Compound, Symmetry, System, Theory, Remark, Result
TaP (tantalum phosphide), I4_1md, "-3.6% uniaxial strain along [001], other dimensions held", DFT-r2SCAN, -, "energy relative to the unstrained cell 20.60 meV/atom; uniaxial stress, positive in tension -12.03 GPa"
GaPSiTe, P3m1, -, HSE06+D3(BJ), -, calculated smallest direct gap 1.129 eV
Mo2Nb2Se5Te3, P3m1, -, revTPSS, doubtful: it includes the strain energy of another functional's geometry, energy of formation -0.6 eV/atom
MgCdSSe, P3m1, -, DFT-HSE06, -, calculated band gap 2.3 eV